{"compound": "ordered Ba0.375Sr0.625Ge2", "space_group": "Pm", "method": "r²SCAN", "remark": "doubtful: it includes the strain energy of another functional's geometry", "enthalpy of formation [eV atom⁻¹]": -0.55}
{"compound": "Cs2Na2STe", "space_group": "P4mm", "method": "MS2", "remark": "doubtful: it includes the strain energy of another functional's geometry", "enthalpy of formation [eV atom⁻¹]": -1.12}
{"compound": "YRh2Sn", "space_group": "I4/mmm", "method": "r2SCAN+SOC", "enthalpy of formation [eV atom⁻¹]": -0.83}
{"compound": "LaYCu2O6", "space_group": "R32", "method": "r²SCAN", "enthalpy of formation [eV atom⁻¹]": -2.22}
{"compound": "Ca8AgPd3", "space_group": "P422", "method": "SG4", "enthalpy of formation [eV atom⁻¹]": -0.37}
{"compound": "Hf2PdTe6", "space_group": "R-3", "method": "PET-OMAD-S (machine-learned potential)", "enthalpy of formation [eV atom⁻¹]": -0.57}
{"compound": "Cs2MoOCl5", "space_group": "I4mm", "method": "LDA", "remark": "doubtful: it includes the strain energy of another functional's geometry", "enthalpy of formation [eV atom⁻¹]": -1.80}
{"compound": "LaFBr2", "space_group": "P63/mmc", "method": "PET-MAD-S 1.6+D3(BJ) (machine-learned potential)", "enthalpy of formation [eV atom⁻¹]": -3.20}
{"compound": "CaPd2AsP3", "space_group": "Imm2", "method": "r²SCAN", "enthalpy of formation [eV atom⁻¹]": -0.56}
{"compound": "ZnCd3Te3S", "space_group": "Cm", "method": "r²SCAN", "enthalpy of formation [eV atom⁻¹]": -0.62}
{"compound": "NbPtGa", "space_group": "F-43m", "method": "SCAN", "enthalpy of formation [eV atom⁻¹]": -0.94}
{"compound": "Ru2PtNi", "space_group": "P4mm", "method": "MACE-MPA-0 (machine-learned potential)", "enthalpy of formation [eV atom⁻¹]": 0.03}
{"compound": "Ca2Co4Si2GeSb", "space_group": "Amm2", "method": "SCAN+rVV10", "remark": "doubtful: it includes the strain energy of another functional's geometry", "enthalpy of formation [eV atom⁻¹]": -0.47}
{"compound": "Pt3CdO6", "space_group": "Cmmm", "method": "GGA-PBEsol", "enthalpy of formation [eV atom⁻¹]": -0.75}
{"compound": "HfSH2", "space_group": "I4mm", "method": "r²SCAN", "enthalpy of formation [eV atom⁻¹]": -0.90}
{"compound": "Ta3Ru4Al", "space_group": "Cmmm", "method": "HSE", "remark": "doubtful: it includes the strain energy of another functional's geometry", "enthalpy of formation [eV atom⁻¹]": -0.69}
{"compound": "RhPt3", "space_group": "Pm-3m", "method": "AM05", "enthalpy of formation [eV atom⁻¹]": -0.01}
{"compound": "Ti3Mo2WB6", "space_group": "C2", "method": "MS0", "enthalpy of formation [eV atom⁻¹]": -0.75}
{"compound": "YGaAl2N4", "space_group": "P-42m", "method": "r²SCAN", "enthalpy of formation [eV atom⁻¹]": -1.18}
{"compound": "TiIrGe", "space_group": "F-43m", "method": "LDA", "enthalpy of formation [eV atom⁻¹]": -0.62}
{"compound": "YPdZnGe2", "space_group": "I-4m2", "method": "BLYP", "remark": "doubtful: it includes the strain energy of another functional's geometry", "enthalpy of formation [eV atom⁻¹]": -0.50}
{"compound": "HfZrTiS6", "space_group": "P312", "method": "PET-OMat-S (machine-learned potential)", "remark": "doubtful: it includes the strain energy of another functional's geometry", "enthalpy of formation [eV atom⁻¹]": -1.46}
{"compound": "Rb3K3OTe2", "space_group": "Fmm2", "method": "WC", "remark": "doubtful: it includes the strain energy of another functional's geometry", "enthalpy of formation [eV atom⁻¹]": -1.02}
{"compound": "YCo2B2", "space_group": "I4/mmm", "method": "r2SCAN+rVV10", "enthalpy of formation [eV atom⁻¹]": -0.55}